r²SCAN with HSE06 band edges run on ordered Mg0.125Zn0.875Se (F-43m), point defect P_{i}, ordered alloy, at the chemical-potential limit that minimizes the defect formation energy, μ_P = 0 eV referenced to the element (remark: a lower state may be missing; the guest may have taken a host atom's site; an unsure finite-size correction; not checked against measurements) finished: charge-state +3 formation energy (EF at the VB maximum) = 1.50 eV
r²SCAN with HSE06 band edges + a polaron self-interaction correction run on Si2CN4 (Aea2), point defect Ga_{C}, Δμ_Ga = -1.3 eV, Δμ_C = 0 eV, relative to the elemental phases (remark: the host itself is unstable; the chemical potentials are unsure; not converged with the cell's size; not checked against measurements) finished: charge-state 0 formation energy (EF at the VB maximum) = 4.63 eV
r²SCAN+rVV10 with HSE06 band edges run on γ-InSe (R3m), point defect Fe_{i}, optimal growth conditions for doping, Fe at 0 eV on a chemical-potential scale where the pure element is 0 (remark: a lower state may be missing; not checked against measurements) finished: charge-state +2 formation energy (EF at the VB maximum) = 0.88 eV, charge-state +1 formation energy (EF at the VB maximum) = 1.28 eV, charge-state 0 formation energy (EF at the VB maximum) = 2.24 eV, charge-state -1 formation energy (EF at the VB maximum) = 3.69 eV, midgap formation energy = 1.85 eV
r²SCAN with HSE06 band edges run on ferroelectric LiTaO3 (R3c), interstitial Cl, in the growth that favours it most, with chemical potentials relative to the elements of -1.2 eV for Cl (remark: a lower state may be missing; the guest may have taken a host atom's site; an unsure finite-size correction; not checked against measurements) finished: charge-state +5 formation energy (EF at the VB maximum) = -3.40 eV
r²SCAN with HSE06 band edges run on ordered Mg0.5Zn0.5O (Pmc21), point defect C_{O}, chemically ordered alloy, host site 2a with 2 Mg/2 Zn coordination, d_avg = 1.98 Å, in the growth limit that most favors the defect, μ_C = 0 eV and μ_O = -3.28 eV vs. the elements (remark: an unsure finite-size correction; the host itself is unstable; the chemical potentials are unsure; not checked against measurements) finished: charge-state +6 formation energy (EF at the VB maximum) = -2.73 eV
r²SCAN with HSE06 band edges run on cubic La2O3 (Ia-3), point defect N_{i}, optimal growth conditions for doping, N at -1.03 eV on a chemical-potential scale where the pure element is 0 (remark: a lower state may be missing; not checked against measurements) finished: charge-state -3 formation energy (EF at the VB maximum) = 12.93 eV, midgap formation energy = 4.25 eV
r²SCAN+rVV10 with HSE06 band edges run on ordered AlSb0.5As0.5 (P-4m2), point defect La_{Al}, ordered alloy, under the most favorable growth conditions for the defect, Δμ_La = -2.54 eV and Δμ_Al = 0 eV relative to the elemental phases (remark: not converged with the cell's size; not checked against measurements) finished: charge-state 0 formation energy (EF at the VB maximum) = 2.33 eV, charge-state -1 formation energy (EF at the VB maximum) = 4.04 eV, midgap formation energy = 2.33 eV
HSE06 run on luzonite Ga0.75Al0.25As (P-43m), point defect Au_{Al}, ordered structure, atoms exchanged with the bulk elements (remark: not converged with the cell's size; a lower state may be missing; not checked against measurements) finished: charge-state 0 formation energy (EF at the VB maximum) = 3.02 eV